DFT results

Q: What does r2SCAN meta-GGA give for Al2CO (aluminum monoxycarbide) [I-42d] (under uniaxial strain of +1% in the [100] direction)?
A: The lowest q = 0 optical phonon frequency ν_opt (minus sign if imaginary) is 277.4 1/cm, the isotropic average of the lattice thermal conductivity tensor at 300 K is 40.79 W m⁻¹ K⁻¹, the in-plane (⊥ c) lattice thermal conductivity at 300 K is 38.66 W m⁻¹ K⁻¹, the κ_L,c(300 K) is 45.04 W m⁻¹ K⁻¹ and the isotopically pure lattice thermal conductivity κ_pure at 300 K, averaged over x, y and z is 40.85 W m⁻¹ K⁻¹.

Task: estimate the DFT-LDA result for Zr2InAl [P4/mmm] ((100) in-plane biaxial strain of -0.5%).
Answer: lowest q = 0 optical phonon frequency ν_opt (minus sign if imaginary) 106.1 1/cm

Task: estimate the DFT (PBEsol) result for SrAg2P [I-4m2].
Answer: lowest q = 0 optical phonon frequency ν_opt (minus sign if imaginary) 61.75 1/cm

Q: What does EAM (force field) give for FePdCu2 [P4mm] (under uniaxial strain of +2% in the [100] direction)?
A: The lowest q = 0 optical phonon frequency ν_opt (minus sign if imaginary) is 122.6 1/cm.

Task: estimate the HSE06 hybrid DFT result for CsRb3Se2 [P-4m2] (on the lattice of CsRb3S2).
Answer: lowest q = 0 optical phonon frequency ν_opt (minus sign if imaginary) 52.57 1/cm

Q: What does r2SCAN+D3(BJ) give for CaMg7O8 [P3m1]?
A: The lowest q = 0 optical phonon frequency ν_opt (minus sign if imaginary) is 125.3 1/cm, the direction-averaged optical dielectric constant is 2.892, the zero-frequency electronic refractive index (directional average) is 1.701 and the Δn (n_e − n_o) is 0.020.

Task: estimate the DFT-LDA result for WAlO4 [Cmmm] (+2% biaxial strain in the (001) plane).
Answer: lowest q = 0 optical phonon frequency ν_opt (minus sign if imaginary) 154.5 1/cm

Task: estimate the DFT (PBEsol) result for Sr6ZrO8 [Fm-3m] (pressure: 2 GPa).
Answer: lowest q = 0 optical phonon frequency ν_opt (minus sign if imaginary) 70.51 1/cm, isotropic average of the lattice thermal conductivity tensor at 300 K 5.528 W m⁻¹ K⁻¹ and isotopically pure lattice thermal conductivity κ_pure at 300 K, averaged over x, y and z 5.543 W m⁻¹ K⁻¹

Q: What does PET-OMat-S (machine-learned potential) give for InGaNAs [Pmc2_1]?
A: The lowest q = 0 optical phonon frequency ν_opt (minus sign if imaginary) is 61.69 1/cm.

Task: estimate the r2SCAN meta-GGA result for In2Al2NAs3 [Cm].
Answer: lowest q = 0 optical phonon frequency ν_opt (minus sign if imaginary) 50.39 1/cm

Task: estimate the DFT (PBEsol) result for GeSiO4 [Cmmm].
Answer: lowest q = 0 optical phonon frequency ν_opt (minus sign if imaginary) 181.5 1/cm, isotropic average of the lattice thermal conductivity tensor at 300 K 48.96 W m⁻¹ K⁻¹ and isotopically pure lattice thermal conductivity κ_pure at 300 K, averaged over x, y and z 51.30 W m⁻¹ K⁻¹

Task: estimate the HSE06 hybrid DFT result for Ag4Al [Immm].
Answer: lowest q = 0 optical phonon frequency ν_opt (minus sign if imaginary) 55.49 1/cm